Calculated properties

r²SCANh gives a neutral B vacancy in Al6BAs7 (R3m) (56-atom cell) a total magnetic moment per cell of 1 μB and a highest spin moment of any atom of 0.078 μB.

r²SCAN+rVV10 gives a substitutional antimony impurity at the hafnium site (Sb<sub>Hf</sub>) (next to 6 Se) in a sheet of ordered Hf<sub>0.6</sub>Zr<sub>0.4</sub>S<sub>0.8</sub>Se<sub>1.2</sub> (1 in 6) (remark: doubtful) a total magnetic moment per cell of 0.333 μB and a highest spin moment of any atom of 0.042 μB.

r2SCAN meta-GGA predicts that a substitutional gallium impurity at the niobium site (Ga<sub>Nb</sub>) in orthorhombic NbKO<sub>3</sub> (1 in 6) has a total magnetic moment per cell of 2 μB and a highest spin moment of any atom of 0.197 μB.

rVV10 gives a substitutional lead impurity at the indium site (Pb<sub>In</sub>) in InCaCl<sub>3</sub> (Cmcm, no. 63) (1 in 6) a total magnetic moment per cell of 1 μB and a highest spin moment of any atom of 0.341 μB.

DFT-LDA gives a substitutional germanium impurity at the aluminum site (Ge<sub>Al</sub>) (site 2 of 4) in ordered In<sub>0.375</sub>Ga<sub>0.125</sub>Al<sub>0.5</sub>P (P3m1, no. 156) (1 in 12) (remark: doubtful) a total magnetic moment per cell of 0.244 μB and a highest spin moment of any atom of 0.027 μB.

TM gives a substitutional titanium impurity at the tantalum site (Ti<sub>Ta</sub>) (5-fold site) in TaKO<sub>3</sub> (C2/m, no. 12) (25% Ti) a total magnetic moment per cell of 1 μB and a highest spin moment of any atom of 0.283 μB.

r2SCAN meta-GGA predicts that a substitutional copper impurity at the zinc site (Cu<sub>Zn</sub>) in ZnBeS<sub>2</sub> (Pna2<sub>1</sub>, no. 33) (1 in 8) has a total magnetic moment per cell of 1 μB and a highest spin moment of any atom of 0.412 μB.

DFT (PBEsol) gives neutral hydrogen in an interstitial position (H<sub>i</sub>) in ordered Ga<sub>0.5</sub>Al<sub>0.5</sub>P<sub>0.25</sub>As<sub>0.75</sub> (Pmm2, no. 25) (32-atom cell) (remark: doubtful: the moment doesn't fit the electron count, so bands are partly filled on this k-mesh) a total magnetic moment per cell of 0.748 μB and a highest spin moment of any atom of 0.036 μB.

HISS gives Ga substituting for B in Sc2CrIr5B2 (P4/mbm) (1 in 8) a total magnetic moment per cell of 11.8 μB and a highest spin moment of any atom of 3.113 μB.

LDA+U gives a rubidium-on-potassium substitution (12-fold site) in K3CrO8 (I-42m, No. 121) (1 out of 6) a total magnetic moment per cell of 2 μB and a highest spin moment of any atom of 1.242 μB.

MS1 gives a substitutional chlorine impurity at the oxygen site (Cl<sub>O</sub>) (1-fold site) in ordered Sr<sub>0.5</sub>Ca<sub>0.5</sub>SO<sub>4</sub> (P-3m1, no. 164) (1 in 24) a total magnetic moment per cell of 1 μB and a highest spin moment of any atom of 0.275 μB.

TM gives Si substituting for Te in NiAs-type MgTe (P63/mmc) (1 in 24) a total magnetic moment per cell of 1.993 μB and a highest spin moment of any atom of 0.346 μB.

r²SCAN+rVV10 predicts that a substitutional arsenic impurity at the sulfur site (As<sub>S</sub>) (site 1 of 3) in AlCrLa<sub>3</sub>S<sub>7</sub> (P6<sub>3</sub>, no. 173) (1 in 14) has a total magnetic moment per cell of 7 μB and a highest spin moment of any atom of 3.253 μB.

BEEF-vdW gives a substitutional lithium impurity at the aluminum site (Li<sub>Al</sub>) (4-fold site) in sillimanite (Al<sub>2</sub>SiO<sub>5</sub>) (1 in 8) a total magnetic moment per cell of 2 μB and a highest spin moment of any atom of 0.517 μB.

r2SCAN meta-GGA predicts that a substitutional germanium impurity at the bismuth site (Ge<sub>Bi</sub>) in BiYO<sub>3</sub> (C2/c, no. 15) (1 in 8) has a total magnetic moment per cell of 1 μB and a highest spin moment of any atom of 0.147 μB.

DFT (PBEsol) gives an aluminum-on-manganese substitution in Na2MnSnSe4 (I-4, No. 82) (1 out of 4) (remark: doubtful: the moment doesn't fit the electron count, so bands are partly filled on this k-mesh) a total magnetic moment per cell of 4.25 μB and a highest spin moment of any atom of 4.152 μB.

TPSS gives Sn substituting for Sb in LiCa3SbO6 (R-3c) (1 in 4) a total magnetic moment per cell of 0.999 μB and a highest spin moment of any atom of 0.071 μB.

DFT-LDA gives a substitutional palladium impurity at the manganese site (Pd<sub>Mn</sub>) in Heusler GaMnCo<sub>2</sub> (Fm-3m, no. 225) (1 in 8) (remark: doubtful) a total magnetic moment per cell of 31.18 μB.

EV93 gives a substitutional gadolinium impurity at the lanthanum site (Gd<sub>La</sub>) in m-NbLaO<sub>4</sub> (1 in 4) a total magnetic moment per cell of 7 μB and a highest spin moment of any atom of 6.758 μB.

SCAN gives Ag substituting for Zn in ZnN6 (P1) (1 in 4) a total magnetic moment per cell of 1 μB and a highest spin moment of any atom of 0.325 μB.

HISS gives a substitutional indium impurity at the manganese site (In<sub>Mn</sub>) in AlMn (Pm-3m, no. 221) (1 in 16) (remark: doubtful) a total magnetic moment per cell of 55.78 μB.

r2SCAN meta-GGA gives Bi substituting for Ti (site 2 of 2) in HfTi2SiO8 (Cmm2) (1 in 4) (remark: doubtful) a total magnetic moment per cell of 0.500 μB and a highest spin moment of any atom of 0.082 μB.

HISS gives neutral antisite silver on the chromium sublattice (Ag<sub>Cr</sub>) in CrAg<sub>2</sub>O<sub>2</sub> (P-3m1, no. 164) (35-atom cell) a total magnetic moment per cell of 14.88 μB and a highest spin moment of any atom of 2.505 μB.

r2SCAN meta-GGA gives a substitutional strontium impurity at the yttrium site (Sr<sub>Y</sub>) (site 2 of 3) in B-type Y<sub>2</sub>O<sub>3</sub> (1 in 12) a total magnetic moment per cell of 1 μB and a highest spin moment of any atom of 0.451 μB.

DFT (PBEsol) gives a substitutional phosphorus impurity at the oxygen site (P<sub>O</sub>) (site 1 of 2) in orthorhombic HfSrO<sub>3</sub> (Pnma, no. 62) (1 in 24) a total magnetic moment per cell of 1 μB and a highest spin moment of any atom of 0.438 μB.

HSE06 hybrid DFT gives a substitutional cobalt impurity at the manganese site (Co<sub>Mn</sub>) in MnTiZr<sub>2</sub>S<sub>6</sub> (R3, no. 146) (1 in 4) (remark: doubtful) a total magnetic moment per cell of 10 μB and a highest spin moment of any atom of 4.316 μB.

rVV10 predicts that neutral interstitial oxygen (O<sub>i</sub>) in NiCO<sub>5</sub> (P1, no. 1) (35-atom cell) (remark: doubtful: a missing or small moment may come from starting with too little spin, or none) has a total magnetic moment per cell of 10 μB.

r2SCAN meta-GGA gives a neutral cesium-site vacancy (V<sub>Cs</sub>) in ordered Cs<sub>0.25</sub>Rb<sub>0.25</sub>K<sub>0.5</sub>Cl (P2/m, no. 10) (32-atom cell) a total magnetic moment per cell of 1 μB and a highest spin moment of any atom of 0.148 μB.

DFT (PBEsol) predicts that a substitutional lithium impurity at the zinc site (Li<sub>Zn</sub>) in a sheet of MoZnO<sub>4</sub> (1 in 6) (remark: doubtful: the moment doesn't fit the electron count, so bands are partly filled on this k-mesh) has a total magnetic moment per cell of 0.873 μB and a highest spin moment of any atom of 0.064 μB.

DFT (PBEsol) predicts that a substitutional hafnium impurity at the niobium site (Hf<sub>Nb</sub>) in VNbO<sub>5</sub> (Pnma, no. 62) (1 in 4) (remark: doubtful) has a total magnetic moment per cell of 0.079 μB and a highest spin moment of any atom of 0.025 μB.

optB88-vdW gives a substitutional selenium impurity at the oxygen site (Se<sub>O</sub>) (4-fold site) in Ni<sub>2</sub>La<sub>2</sub>O<sub>5</sub> (C2/c, no. 15) (1 in 20) (remark: doubtful: the moment doesn't fit the electron count, so bands are partly filled on this k-mesh) a total magnetic moment per cell of 6.401 μB and a highest spin moment of any atom of 1.255 μB.

DFT (PBEsol) predicts that a neutral calcium-site vacancy (v<sub>Ca</sub>) (site 1 of 3) in VCa<sub>5</sub>O<sub>6</sub> (C2/m, no. 12) (36-atom cell) (remark: not the ground state) has a total magnetic moment per cell of 7 μB and a highest spin moment of any atom of 1.857 μB.